DFT results

| Crystal | Symmetry | System | Method | Result |
|---|---|---|---|---|
| orthorhombic iron monoboride | Cmcm | substitutional arsenic on the iron site, 1/12 substitution | HSEsol | electronic DOS in a window of about ±0.4 eV centered on the Fermi energy 0.239 states/eV per atom; spin polarisation near the Fermi level -22.30 %; total magnetic moment per cell 29.52 Bohr magnetons; maximum site-projected spin moment 2.922 Bohr magnetons |
| tetragonal GaCd₂AgSe₄(100) surface | I-42m | 6.0 Å slab | HSE06 | ⟨d_NN⟩ 2.435 Å; distance between the top and bottom atomic planes of the slab 6.239 Å; minimum distance between any two atoms 2.335 Å |
| tetragonal SnMgK₂Te₄(100) surface | I-42m | 17.1 Å slab | SOGGA | electron affinity 4.26 eV |
| CdZn2Te3 | C2221 | B substituting for Zn (site 2 of 2), 1 in 8 | LDA | energy of substitution 3.41 eV |